Calculated properties

Formula & Symmetry & System & Functional & Remark & Result & measured \\
\hline
kappa-carbide Co3AlC & - & on the lattice of MgCo3C & DFT (PBEsol) & doubtful & DOS near EF (about ±0.2 eV) 0.541 states/eV per atom & - \\
SiGe & P6_3/mmc, no. 194 & - & GFN1-xTB (tight binding) & - & DOS near EF (about ±0.2 eV) 0.487 states/eV per atom; mean carrier speed at the Fermi energy 6.343 10⁵ m/s; relative energy E_rel (reference: P3m1 structure) 378.9 meV atom⁻¹ & - \\
FePtNi2 & Pmma & - & DFT (PBE) & - & DOS near EF (about ±0.2 eV) 0.763 states/eV per atom; DOS spin polarization near EF -56.04 %; highest spin moment of any atom 2.943 μ_B & - \\
LuMg3 & Pm-3m, no. 221 & - & r2SCAN+rVV10 & - & DOS near EF (about ±0.2 eV) 0.698 states/eV per atom; mean carrier speed at the Fermi energy 5.835 10⁵ m/s; GH 14.46 GPa; aggregate Young's modulus Y (VRH) 39.13 GPa; second-order elastic constant C11 44.89 GPa; second-order elastic constant C12 44.01 GPa & - \\
GaIn2Te2Se & P3m1, no. 156 & - & DFT (LDA) & - & DOS near EF (about ±0.2 eV) 0.393 states/eV per atom & - \\
Ga2Li & Fm-3m, no. 225 & on the lattice of AuGa2 & DFT (PBE) & - & DOS near EF (about ±0.2 eV) 0.438 states/eV per atom; mean carrier speed at the Fermi energy 10.99 10⁵ m/s; ħω_p (directional average) 8.616 eV; direction-averaged resistivity scaling figure of merit (ρ0λ) 7.807 10⁻¹⁶ Ω m² & - \\
CrLaGe3 & P6_3/mmc, no. 194 & no spin & DFT (PBE) & - & DOS near EF (about ±0.2 eV) 0.723 states/eV per atom; total energy with respect to the ferromagnetically initialized calculation 181.6 meV per Cr atom & - \\
PdNiGe2 & P21/m & on the lattice of PdNiSi2 & DFT (r2SCAN) & - & DOS near EF (about ±0.2 eV) 0.275 states/eV per atom & - \\
TaVN2 & P-6m2 & at 3 GPa & SCAN & - & DOS near EF (about ±0.2 eV) 0.064 states/eV per atom & - \\
CdLi & Pm-3m, no. 221 & - & DFT (PBEsol) & - & DOS near EF (about ±0.2 eV) 0.312 states/eV per atom; mean carrier speed at the Fermi energy 11.15 10⁵ m/s & - \\
Au3Sn & P-6m2 & at 5 GPa & AM05 & - & DOS near EF (about ±0.2 eV) 0.311 states/eV per atom; mean carrier speed at the Fermi energy 11.40 10⁵ m/s & - \\
GePb5 & I-4m2, no. 119 & at 1 GPa & DFT (PBEsol) & - & DOS near EF (about ±0.2 eV) 0.277 states/eV per atom & - \\
Mg & Im-3m & - & DFT (PBE) & - & DOS near EF (about ±0.2 eV) 0.429 states/eV per atom; mean carrier speed at the Fermi energy 11.33 10⁵ m/s & - \\
NaTl & Fd-3m & - & LDA+SOC & - & DOS near EF (about ±0.2 eV) 0.303 states/eV per atom; mean carrier speed at the Fermi energy 5.336 10⁵ m/s & - \\
TiS2 & P-3m1 & +2.25% uniaxial strain along [11-20] & PBE+D3(BJ) & doubtful & DOS near EF (about ±0.2 eV) 0.166 states/eV per atom & - \\
MoTiSe2S2 & P-6m2, no. 187 & -2% biaxial strain in the (0001) plane & PBE+D3(BJ) & - & DOS near EF (about ±0.2 eV) 0.266 states/eV per atom; strain energy Es 9.085 meV atom⁻¹; ⟨σ∥⟩ (tension positive) -3.653 GPa & - \\
Ru2BiNaO6 & P4mm, no. 99 & - & RPBE & - & DOS near EF (about ±0.2 eV) 0.525 states/eV per atom & - \\
In2Au & Fm-3m, no. 225 & -1% biaxial strain in the (001) plane & DFT (LDA) & - & DOS near EF (about ±0.2 eV) 0.345 states/eV per atom; mean carrier speed at the Fermi energy 11.26 10⁵ m/s & - \\
NiCoSi2 & Pmn2_1, no. 31 & - & DFT (r2SCAN) & - & DOS near EF (about ±0.2 eV) 0.314 states/eV per atom & - \\
NbTiS3Se & P3m1 & - & rev-vdW-DF2 & doubtful: the average over energy may be far from the value at the Fermi level itself, and can even change the other way & DOS near EF (about ±0.2 eV) 0.587 states/eV per atom & - \\
GaB2N2Sb & P3m1, no. 156 & - & DFT (PBE) & - & DOS near EF (about ±0.2 eV) 0.161 states/eV per atom & - \\
PbAs & P-6m2, no. 187 & - & TPSS & - & DOS near EF (about ±0.2 eV) 0.596 states/eV per atom; mean carrier speed at the Fermi energy 9.211 10⁵ m/s & - \\
Sn2AuAg5 & Amm2, no. 38 & - & DFT (r2SCAN) & - & DOS near EF (about ±0.2 eV) 0.253 states/eV per atom & - \\
rutile WO2 & P4_2/mnm, no. 136 & - & WC & doubtful & DOS near EF (about ±0.2 eV) 0.277 states/eV per atom & - \\
stannite SnMnCu2Se4 & I-42m, no. 121 & +5.4% shear strain between [001] and [100] & DFT (r2SCAN) & - & DOS near EF (about ±0.2 eV) 0.105 states/eV per atom; DOS spin polarization near EF 8.64 %; highest spin moment of any atom 4.157 μ_B & - \\
GaCo2Fe & Cmmm, no. 65 & +3% biaxial strain in the (001) plane & DFT (r2SCAN) & - & DOS near EF (about ±0.2 eV) 0.384 states/eV per atom; DOS spin polarization near EF -8.38 %; highest spin moment of any atom 3.014 μ_B; strain energy Es 16.24 meV atom⁻¹; ⟨σ∥⟩ (tension positive) 7.712 GPa & - \\
hexagonal FeGe & P6/mmm & +3.6% shear strain between [0001] and [1-100] & DFT (PBEsol) & - & DOS near EF (about ±0.2 eV) 0.769 states/eV per atom; DOS spin polarization near EF -56.40 %; highest spin moment of any atom 1.348 μ_B; strain energy Es 4.275 meV atom⁻¹; shear stress 2.759 GPa & unstrained FeGe (hexagonal, P6/mmm): ordered moment 1.67 μB (for Fe, 4.2 K) \\
B1 AgF & - & - & DFT (PBE) & doubtful & DOS near EF (about ±0.2 eV) 0.145 states/eV per atom & - \\
NiAg2Al3 & P4/mmm & - & DFT (PBEsol) & - & DOS near EF (about ±0.2 eV) 0.238 states/eV per atom & - \\
PtIrMoW & Pmm2, no. 25 & +1% uniaxial strain along [001] & LDA (VWN) & - & DOS near EF (about ±0.2 eV) 0.516 states/eV per atom; mean carrier speed at the Fermi energy 5.332 10⁵ m/s & - \\
PbAgLi2 & F-43m, no. 216 & - & RPBE+SOC & - & DOS near EF (about ±0.2 eV) 0.295 states/eV per atom; mean carrier speed at the Fermi energy 8.405 10⁵ m/s & - \\
Pd6AlBBi & P-6, no. 174 & - & WC & - & DOS near EF (about ±0.2 eV) 0.308 states/eV per atom & - \\